DFT results

Crystal & Symmetry & System & Method & Remark & Result \\
\hline
D022-type trinickel aluminide & - & - & DFT-HSE06 & - & density of states within about 0.2 eV of the Fermi energy 0.457 states/eV per atom; ⟨v$_{F}$⟩ 4.495 10⁵ m/s \\
ordered HfGa$_{0.5}$Al$_{1.5}$ & R$\bar{3}$m, #166 & - & WC & - & density of states within about 0.2 eV of the Fermi energy 0.345 states/eV per atom \\
potassium bismuth sulfide (KBiS$_{2}$) & P$\bar{3}$m1, #164 & - & AM05 & - & median energy of optical excitations 3.861 eV \\
Cd4 Hg2 S3 Se2 Te1 & Cm, #8 & - & DFT-r2SCAN & - & mean atomic volume 28 Å^3/atom \\
CaSnN2 & I-42d & - & SOGGA & - & electron band mass 0.23 m₀ \\
Al1 Ga1 S3 & Cc, #9 & - & EV93 & - & computed band-gap energy 2.8 eV \\
Co1 V1 & Pm$\bar{3}$m, #221 & - & DFT-PBEsol & - & magnetic moment per atom 0.9 μ_B/atom \\
Cu2 In1 Pd1 & P4/mmm, #123 & - & vdW-DF3-opt1 & - & density of states within about 0.2 eV of the Fermi energy 0.384 states/eV per atom; ⟨v$_{F}$⟩ 7.342 10⁵ m/s \\
CsLi2ScBr6 & R-3 & - & PET-MAD-S 1.6 (machine-learned potential) & - & bulk elastic modulus 14 GPa \\
Cs2 F6 Li1 Mo1 & Fm$\bar{3}$m, #225 & - & DFT-r2SCAN & - & magnetic moment per atom 0.3 μ_B/atom \\
NaGeP & R3m & - & DFT (LDA) & - & m$_{h}$* (harmonic average over directions) 0.408 m₀; G$_{VRH}$ 29.30 GPa; aggregate Young's modulus Y (VRH) 72.42 GPa; elastic tensor component C$_{11}$ 114.5 GPa; elastic tensor component C$_{12}$ 24.09 GPa \\
Co2Ni3Cu & P4/mmm & - & DFT-r2SCAN & - & magnetic moment per atom 0.9 μ_B/atom \\
ordered Hf$_{0.5}$Ti$_{0.5}$C & Pmmn, #59 & - & WC & - & density of states within about 0.2 eV of the Fermi energy 0.151 states/eV per atom \\
tungsten dinitride (WN$_{2}$) & Fd$\bar{3}$m, #227 & under biaxial strain of +1.2% in the (001) plane & DD-r²SCANH & - & computed min. direct gap 1.246 eV \\
chalcopyrite-type CuPN$_{2}$ & - & +1.6% uniaxial strain parallel to [001] & DFT-PBEsol & - & total energy per atom referenced to zero strain 1.628 meV/atom; uniaxial stress (tension positive) 3.587 GPa \\
ordered Zn$_{0.25}$Hg$_{0.75}$Se & P$\bar{4}$3m, #215 & - & DFT-PBEsol & - & mean atomic volume 27 Å^3/atom \\
Mn1 Ni10 Pd1 & C2/m, #12 & - & DFT-r2SCAN & - & magnetic moment per atom 1.0 μ_B/atom \\
Au2HgSiTe4 & I-42m & - & DFT-PBEsol & - & lowest optical-branch frequency at the BZ center (negative for an imaginary mode) 15.79 cm-1 \\
Al2 Ru1 & Fddd, #70 & 8 GPa & DFT-PBEsol & - & mean atomic volume 13 Å^3/atom \\
molybdenum monocarbide (MoC) & Cmcm, #63 & lattice parameters set to MoB values & DFT-PBEsol & - & density of states within about 0.2 eV of the Fermi energy 0.502 states/eV per atom; ⟨v$_{F}$⟩ 5.345 10⁵ m/s \\
Cl2 Ga1 I1 & C2/m, #12 & 1.5 GPa & PET-OMat-S+D3(BJ) (machine-learned potential) & without LO-TO splitting & top zone-centre optical mode 401 cm-1 \\
Cu3 Hg2 & C2/m, #12 & - & DFT-PBEsol & - & bulk elastic modulus 119 GPa \\
As3 Ga4 In1 N2 & R3m, #160 & - & DFT-r2SCAN & - & formation energy from the elements -0.1 eV per atom \\
BaRuAs2 & R-3m & - & r²SCAN+SOC & - & mean atomic volume 23 Å^3/atom \\